DFT results

Ni(Ag) alloy at 800 K / DFT-r2SCAN / grain boundary segregation free energy: -0.606 eV / minimum segregation energy: -0.917 eV / volume change per dissolved impurity atom: 6.73 Å^3